{"compound": "La5Al2Sn5", "space_group": "C2/m", "method": "r2SCAN", "bare intraband plasma frequency ħω_p [eV]": 2.27, "minimum unscreened plasma energy over polarizations [eV]": 2.11, "lowest plasmon excitation energy [eV]": 12.97, "opaque-surface solar absorptance α_sol [%]": 47, "visible light transmission (VLT) through a 10 nm film [%]": 27, "hyperbolic spectral bandwidth Δ(ħω) [eV]": 0.00}
{"compound": "NaMgMnCl6", "space_group": "C2/c", "method": "r2SCAN+U", "onset of opposite-spin states below the top of the valence band [eV]": 0.42, "absolute difference between majority- and minority-spin CBM energies [eV]": 2.65}